DFT results

With rev-vdW-DF2, we obtain for an ordered monolayer of the thiol C8H18S (R-SH → RS* + ½ H2, R = octyl) on unmodified copper (100) (4.51 molecules per nm², 2 per cell) (remark: this kind of calculation missed its lab check; without the metal adatoms that real thiolates bind) a monolayer thickness (from the uncoated surface's top atom to the molecules', not counting H) of 10.0 Å.
With rev-vdW-DF2, we obtain for an ordered monolayer of the phosphonic acid C12H24F3O3P (R-PO(OH)2 → RPO3H* + H*, R = 12,12,12-trifluorododecyl, H* on a surface anion) on clean (0001) facet of α-phase Al₂O₃ (3.83 molecules per nm², 3 per cell) (remark: this kind of calculation missed its lab check; includes a rearrangement of the surface) a monolayer thickness (from the uncoated surface's top atom to the molecules', not counting H) of 15.3 Å.
With rev-vdW-DF2, we obtain for an ordered monolayer of the phosphonic acid C6H7O3P (R-PO(OH)2 → RPO3H* + H*, R = phenyl, H* on a surface anion) on bare monoclinic HfO2(001) (2.53 molecules per nm², 2 per cell) (remark: this kind of calculation missed its lab check; protons moved, so the layer isn't quite the equation's product; includes a rearrangement of the surface) a monolayer thickness (from the uncoated surface's top atom to the molecules', not counting H) of 5.3 Å.
With rev-vdW-DF2, we obtain for an ordered monolayer of the sulfonic acid C4H10O3S (R-SO3H → RSO3* + ½ H2, R = butyl) on bare Ru(0001) (3.17 molecules per nm², 1 per cell) (remark: this kind of calculation missed its lab check) a monolayer thickness (from the uncoated surface's top atom to the molecules', not counting H) of 5.4 Å.
With rev-vdW-DF2, we obtain for an ordered monolayer of the phosphonic acid C4H11O3P (R-PO(OH)2 → RPO3H* + ½ H2, R = butyl) on unmodified tungsten (110) (3.54 molecules per nm², 1 per cell) (remark: this kind of calculation missed its lab check) a monolayer thickness (from the uncoated surface's top atom to the molecules', not counting H) of 6.2 Å.
Calculations on an ordered monolayer of the silanetriol C2H8O3Si (O-H* + R-Si(OH)3 → O-Si(OH)2R* + H2O, R = ethyl) on α-cristobalite SiO2(101) with 4.9 single silanols per nm² (2.45 molecules per nm², 1 per cell) with rev-vdW-DF2 (remark: this kind of calculation missed its lab check; the silanes aren't cross-linked) yield a monolayer thickness (from the uncoated surface's top atom to the molecules', not counting H) of 2.6 Å.
Calculations on an ordered monolayer of the alcohol C18H38O (R-OH → RO* + H*, R = octadecyl, H* on a surface anion) on unmodified Cu₂O (111) surface (4.84 molecules per nm², 3 per cell) with rev-vdW-DF2 (remark: this kind of calculation missed its lab check; a non-stoichiometric surface may be more stable; not every molecule is bonded to the surface; protons moved, so the layer isn't quite the equation's product; includes a rearrangement of the surface) yield a monolayer thickness (from the uncoated surface's top atom to the molecules', not counting H) of 20.6 Å.
With rev-vdW-DF2, we obtain for an ordered monolayer of the thiol C11H24S (R-SH → RS* + ½ H2, R = undecyl) on unmodified molybdenum (110) (4.09 molecules per nm², 2 per cell) (remark: this kind of calculation missed its lab check) a monolayer thickness (from the uncoated surface's top atom to the molecules', not counting H) of 12.7 Å.